First-principles data

GGA-PBEsol gives CrTiN2 (space group P4/mmm) (+2.4% uniaxial strain along [001]) a unit-cell parameter a of 2.929 angstrom, a lattice parameter c of 4.231 angstrom, a density ρ of 5.848 g/cc, a nearest-neighbor distance averaged over all atoms of 2.071 angstrom, a shortest Ti nearest-neighbour distance of 2.071 angstrom and a distance from Ti to its farthest first-shell neighbor of 2.116 angstrom. r²SCAN gives CdHgS2 (space group R3m) (biaxial ε_∥ = -1.2%, (0001) plane) a unit-cell parameter a of 4.134 angstrom, a lattice parameter c of 20.66 angstrom, a density ρ of 6.144 g/cc, a nearest-neighbor distance averaged over all atoms of 2.544 angstrom, a shortest S nearest-neighbour distance of 2.538 angstrom and a distance from S to its farthest first-shell neighbor of 2.559 angstrom. rev-vdW-DF2 gives Ge3S2Se2Sn (space group Pm) (biaxial ε_∥ = -1.6%, (001) plane) a unit-cell parameter a of 4.378 angstrom, a lattice parameter b of 3.786 angstrom, a lattice parameter c of 11.00 angstrom, a density ρ of 5.086 g/cc, a nearest-neighbor distance averaged over all atoms of 2.531 angstrom and a shortest Sn nearest-neighbour distance of 2.679 angstrom. rev-vdW-DF2 gives Pb2Si3C4Ge (space group P3m1) (-0.75% biaxial strain in the (0001) plane) a unit-cell parameter a of 3.173 angstrom, a lattice parameter c of 17.10 angstrom, a density ρ of 6.898 g/cc, a nearest-neighbor distance averaged over all atoms of 2.074 angstrom, a shortest Si nearest-neighbour distance of 1.854 angstrom and a distance from Si to its farthest first-shell neighbor of 1.931 angstrom.